Calculated properties

At the B3LYP-D4/C-PCM level, the second transition state for H₃PO₄-assisted hydrolysis of the Si–N bond in the silicon nitride cluster model Si(NH₂)(OH)₂-NH₂ in aqueous solution (3 further explicit waters, etchant at 1 mol/L, associative path; at this point: H transfer) shows a distance between the central Si and the leaving N of 2.007 Å and a modulus of the imaginary frequency ωi of 558 cm⁻¹.
At the rev-vdW-DF2 with spin-orbit coupling level, a 5-layer stack of WSe2 in AbA BcB CaC BcB AbA stacking (sites labeled bottom to top, uppercase for anions and lowercase for cations) (remark: not checked against measurements) shows a calculated electronic band gap of 0.90 eV.
At the r2SCAN level, Cr on Ti's site in α-Ti (P63/mmc) (remark: the same calculation in PBEsol missed its lab check) shows a relaxation volume of -1.8 Å3, a dE_f/dε for biaxial strain in the (001) plane, tension positive of 12 meV/% and a formation energy change per unit tensile strain under [100] uniaxial stress of 4 meV/%.
At the PBE0-D3(BJ) on r²SCAN+rVV10 geometries level, one H2 molecule in borophosphosilicate glass (Si₂₈B₆P₄O₇₅, B:P:Si = 3:2:14) (guest in the most stable position of one cell, its centre 2.98 Å from the nearest atom of the empty glass, nearest guest–host pair H–O at 2.73 Å) (remark: not checked against measurements; the glass is a bond-switching model) shows an incorporation energy E_inc (free-gas reference, negative means bound) of -0.14 eV.